Simulation summary

Calculations on gaseous AsCl⁻ (doublet, anion of: arsenic monochloride) with ωB97X-D3(BJ) yield an As–Cl distance of 2.280 Å.

Calculations on cyclo[CH(SiI₃)CHCHCHCH] adsorbed on the Si-terminated (011) surface of MnP-type RhSi (b < a < c) with rev-vdW-DF2 (remark: this method missed its lab check on binding energies) yield a ΔG_ads (harmonic approximation, 200 °C, 10 Pa) of -0.32 eV, a ΔG_ads (harmonic approximation, 300 °C, 10 Pa) of 0.01 eV and a ΔG_ads (harmonic approximation, 400 °C, 10 Pa) of 0.34 eV.

Calculations on the gas-phase dissociative ionization e⁻ + Zr(NH2)(NMe2)2 → Zr(NMe2)2 + NH2⁺ + 2 e⁻ with r2SCAN-D4//ωB97X-D3(BJ) (remark: not checked against measurements; a ground state's spin is unsure) yield a thermochemical threshold Eth(0 K) of 15.39 eV.

With r2SCAN+rVV10//rev-vdW-DF2, we obtain for SiBr₂N(CH₃)₂_ads → SiBrN(CH₃)₂_ads + Br_ads on silicon-terminated tetragonal MoSi₂(112) (remark: the same calculation in rev-vdW-DF2 missed its lab check) a barrier height from the adsorbed reactant to the transition state of 0.12 eV.

With r2SCAN-D4//ωB97X-D3(BJ), we obtain for gaseous Zr(OMe)⁻ (triplet, anion of: methoxozirconium) (remark: the singlet is spin-contaminated, so the true gap is probably about twice this) a ΔE_elec(singlet − triplet) of 0.14 eV.

With PBEsol on r2SCAN+rVV10 geometries, we obtain for perovskite BaTiO3 with 2 La for Ba and 1 Ba vacancy in 8 formula units (lowest arrangement found, stress-free, space group Cm, pseudocubic axes a ≤ b ≤ c) (remark: this method missed its lab check) an ion-clamped dielectric constant in the a direction of 6.30, an optical dielectric constant along the b axis of 6.27 and an electronic (ion-clamped) permittivity along c of 6.27.

With PBEsol ΔSCF on HSE06 geometries, we obtain for an O atom (bonded to 2 Si at 1.63 to 1.67 Å with an angle of 135°; 3.5 Å from the defect's centre; 0.9 Å into the amorphous SiO2 from the Si/SiO2 interface at the channel's lower face) at a Si dangling bond (backed by three Si) (charge 0; spin moment 1 μB; 0.7 Å into the Si from the Si/SiO2 interface at the channel's lower face) in a stack of La-doped HfO₂/SiO₂ gate stack on Si(001) (remark: atoms' shifts narrowly missed their lab check; one small model of the interface; the mean of any spin-split line) an O 1s core-level shift relative to the same atom in the defect-free structure of -0.03 eV.

With rev-vdW-DF2, we obtain for the reaction PO* → O* + P* on Mo(110) (remark: this method missed its lab check) a barrier height from the adsorbed reactant to the transition state of 0.13 eV.

With HSE06 on r2SCAN geometries, we obtain for C-doped Si₃Ge (P-4m2, 1.5×10²¹ cm⁻³, 12.5% of Ge sites substituted) (ordered alloy supercell, periodic charge-neutral doping, pristine r2SCAN lattice constants, SOC not included) (remark: not checked against measurements) a number of free carriers per dopant atom in the host bands of 0.00, a computed host Eg without dopants of 0.905 eV and a computed eigenvalue gap between occupied and empty bands of the doped system on the k-mesh used of 0.916 eV.

Calculations on Na adatom on free-standing monolayer h-BN with rev-vdW-DF2 (remark: not checked against measurements) yield an E_form (neutral, bcc Na reference) of 0.87 eV.

Calculations on an Li atom dissolved interstitially in amorphous GeO₂ (charge q = +1, EF − E_VBM = Eg/2, mean of the per-cell minimum-energy sites) with DD-PBE0 on r2SCAN geometries (remark: not checked against measurements; a learned potential made the glass) yield a solution energy relative to an isolated Li atom of -5.41 eV.

Calculations on Si on Cd's site in wurtzite CdSe (P63mc) (in the growth that favours it most, with chemical potentials relative to the elements of 0 eV for Si and -0.61 eV for Cd) with r2SCAN+rVV10 with HSE06 band edges (remark: not checked against measurements) yield an energy of formation for net charge +2 with the electron chemical potential at the VBM of -1.10 eV and a defect formation energy E^f for a mid-gap Fermi level of 0.49 eV.

Calculations on an O atom (neighbours In at 2.03 Å (which has 4 O), In at 2.15 Å (5 O), In at 2.36 Å (6 O); 1.37 Å from the defect) at an O vacancy (charge +2; the missing O was bonded to 3 In; nearest metals In at 2.1 Å, In at 2.3 Å, In at 2.5 Å, In at 2.9 Å and In at 3.4 Å) in amorphous InGaZnO_x (In/Ga/Zn molar ratio 10/1/1) (broadening width 1 eV, energies corrected to reproduce the experimental peak in ZnO) with LAK with a full core hole on r2SCAN geometries (remark: such values missed their lab check; a learned potential made the glass) yield an O K-edge XANES onset energy at σ = 0.25 Mb of 530.56 eV, an O K-edge XAS centroid (528–548 eV) of 538.06 eV, an O K-edge NEXAFS peak position (1st of 3) of 532.6 eV, an energy of the 2nd of 3 peaks in the O K-edge XANES of 536.3 eV and an oxygen K-edge NEXAFS peak position (3rd peak out of 3) of 546.4 eV.

With LAK, we obtain for O_i in an a-HfO₂ stack with TaN(001) electrodes on both sides (electrode side of interface 1, 3.3 Å from the interface, 8.0×10¹³ /cm²) (remark: one site in one model; includes a wider rearrangement of the stack; only its sign was checked against measurements) a ΔΦB,n (> 0 when the effective work function increases) of 0.05 eV.

Calculations on a C atom (bonded to H and 2 C; one of 2 alike) of intact adsorbed benzotriazole on clean (100) surface of silicon with p(2×2) ordering of buckled dimers (adsorption density 0.85 nm⁻²) with r2SCAN ΔSCF on r2SCAN+rVV10 geometries (remark: not checked against measurements; less sure, as electrons probably drifted into a level that the hole pulls down) yield a core-level C 1s binding-energy shift (relative to C bonded to H and 2 C in gaseous benzotriazole, 1.38 and 1.39 Å from its heavy neighbours) of -0.60 eV and a final-state (screening) part of the C 1s shift (relative to C bonded to H and 2 C in gaseous benzotriazole, 1.38 and 1.39 Å from its heavy neighbours) of -1.82 eV.

Calculations on the gas-phase addition OsO4 + H2 → OsO2(OH)2 with ωB97X-D3(BJ) yield a Δ‡S at 298 K and 1 bar (singlet PES, referenced to separated reactants) of -112.1 J/(mol K) and a zero-point energy correction to the activation enthalpy from separated reactants (singlet pathway) of 13.0 kJ/mol.

With scalar-relativistic CCSD(T), we obtain for a single gas-phase pair of neutral H and N atoms (energies in the center-of-mass system, collision at zero impact parameter, lowest state found) (remark: not checked against measurements) a distance of closest approach at 1 eV of 0.711 Å, a distance of closest approach at 3 eV of 0.668 Å, a distance of closest approach at 10 eV of 0.575 Å, a distance of closest approach at 30 eV of 0.4499 Å, a distance of closest approach at 100 eV of 0.2934 Å and a distance of closest approach at 300 eV of 0.1627 Å.

Calculations on the etch step HF(g) → F (on 1 Ga) + H (on 1 O) (HF splitting its H-F bond, starting over Ga and O) on bare β-Ga2O3(010) (1.37 nm² cell) with HSE06-D3(BJ)//r2SCAN+rVV10 (remark: not checked against measurements; the surface is metastable, as it has a lower form) yield an energy of the product state with respect to the non-interacting reactants of -2.03 eV and an energy of the same dissociation (from the separated reactants to its lowest product found, which may be bonded otherwise than in the equation) of -2.33 eV.

With r2SCAN+rVV10, we obtain for W_Mo–V_S complex in free-standing monolayer 2H-MoS₂ (remark: a lower bound, as the guest's own compounds aren't counted; not checked against measurements) an E^f(q = 0) at the Mo-rich limit, W chemical potential set by bulk bcc W of 1.80 eV and an E^f(q = 0) at the S-rich limit, W chemical potential set by bulk bcc W of 0.42 eV.

Calculations on a single gas-phase pair of neutral I and Au atoms (lowest-energy electronic solution found, classical scattering integral over the repulsive part of the pair potential, energy as ECM) with scalar-relativistic MP2 (remark: not checked against measurements) yield a diffusion cross section at 100 eV of 5.79 Å², a diffusion cross section at 300 eV of 3.90 Å², a diffusion cross section at 1000 eV of 2.29 Å² and a diffusion cross section at 3000 eV of 1.28 Å².

Calculations on an O atom (bonded to 3 In and 1 Ga at 1.89 to 2.52 Å) in InGaZnO₄ in the amorphous phase (defect-free quenched configuration #1) with r2SCAN with semicore states (remark: such values missed their lab check; a learned potential made the glass) yield a nuclear quadrupole coupling constant C_Q of ¹⁷O of 3.45 MHz.

Calculations on the reaction [C4H10O3P]H* + Hf(MeCp)2Me(OMe) → [C4H10O3P]Hf(MeCp)2(OMe)* + CH4 (Hf(MeCp)2Me(OMe) = methoxo(methyl)bis(methylcyclopentadienyl)hafnium) at a full inhibitor layer of butylphosphonic acid (bound by BuPO3H2 → PC4H10O3* + ½ H2; 5.7 per nm²) on bare (0001) face of ruthenium (1.57 nm² surface unit cell) with optB88-vdW//r2SCAN+rVV10 (remark: not checked against measurements; from a constrained structure, not a true saddle; its electronic state is in doubt; the reference layer relaxed to a lower form) yield an apparent activation energy relative to the separated reactants of 5.78 eV and an Ea from the adsorbed state of 6.68 eV.

With HISS + transition-state theory with r2SCAN prefactors, we obtain for hydrogen interstitial defect in a-In-Zn-O, In/Zn = 1/5 (150-atom supercell, sample 2) (remark: a learned potential made the glass; the activation energy is too high, to judge by measurements) an Arrhenius Ea of defect diffusivity D, charge +1, 100–400 °C of 1.29 eV and a base-10 logarithm of the diffusivity prefactor D0 in cm²/s in the +1 charge state, 100–400 °C of -1.5.

With r2SCAN with semicore states, we obtain for an O atom (bonded to 2 In, 1 Ga and 1 Zn at 2.00 to 2.18 Å) in amorphous InGaZnO_x (In/Ga/Zn molar ratio 2/1/2) (defect-free quenched configuration #4) (remark: such values missed their lab check; a learned potential made the glass) a nuclear quadrupole coupling constant C_Q of ¹⁷O of 2.79 MHz.